Computed values

Fe2HfAl (space group Fm-3m); r²SCAN; enthalpy of formation -0.17 eV atom⁻¹
potassium tetrafluoroborate (KBF4) (space group P6_222); GGA-PBE; enthalpy of formation -3.02 eV atom⁻¹; vs measured: KBF4 (orthorhombic, Pnma): formation enthalpy = -3.258 eV/atom